Calculations on the (010) face of W2Mo (Fmmm, #69) (film 6.7 angstroms in thickness) with PBEsol yield an average nearest-neighbor distance ⟨dNN⟩ of 2.665 Å, a film thickness (nucleus to nucleus) of 4.304 Å and a closest atom–atom distance of 2.664 Å.
Calculations on GeBiSbS4 (R3m) with rev-vdW-DF2 yield an atomic volume of 24 Å3/atom.
Calculations on the (110) face of Li2MgTl (Fm-3m, #225) (film 4.7 angstroms in thickness) with PW91 (remark: doubtful: it includes the strain energy of another functional's geometry) yield an E_surf of 0.5 J m-2.
Calculations on a P-on-Sb substitution (next to 2 Fe, 1 Os and 3 Sb) in OsFeSb3As (Pm, #6) (16.7% P doping) with PBE yield an average DOS within approximately ±0.4 eV of the Fermi level of 0.410 states/eV per atom.
Calculations on the (11-20) face of Na2PtC2 (P-3m1, #164) (film 4.5 angstroms in thickness) with PBE yield a conduction band minimum below the vacuum level of 2.1 eV.
Calculations on a neutral Mo vacancy defect in 2H-MoS2 (Mo-rich chemical potentials, 24 atoms per supercell, biaxial ε∥ = +1% in (0001)) with PBEsol (remark: doubtful: it includes the strain energy of another functional's geometry) yield a ΔEf of 7.0 eV.
Calculations on the (11-20) face of Ga2AlAs2Sb (P3m1, #156) (film 8.3 angstroms in thickness) with HSE06+D3(BJ) yield a calculated lowest direct bandgap of 1.914 eV.
With PBE, we obtain for the (110) face of ordered PbTe0.5S0.5 (P4/mmm, #123) (film 6.3 angstroms in thickness) a calculated lowest direct bandgap of 1.010 eV.